Calculated properties

bare TiN(100), C atom (bonded to 2 H, N and C) of intact adsorbed HNEtMe, coverage 0.86 per nm²
functional: PBEsol ΔSCF on r2SCAN+rVV10 geometries
remark: its lab check passed, but had no case like this; the hole is probably overscreened in this small cell
core-level C 1s binding energy (from the Fermi level, calibrated to one measured line): 287.15 eV

amorphous Al2O3 with 7.2 OH groups/nm², C atom (in C11H24N3Zr; bonded to 3 H and N; one of 6 alike) of reacted ZrCp(NMe2)3 (turned into C11H24N3Zr (with H from the slab, on O)), surface coverage 0.45 nm⁻²
functional: HSE06 ΔSCF on r2SCAN+rVV10 geometries
remark: its lab check passed, but had no case like this; one small patch, and a learned potential made the glass; the surface is metastable, as it has a lower form; other products may be lower
core-level C 1s binding energy (from the vacuum level of the adsorbate-free surface, calibrated to one measured line): 290.87 eV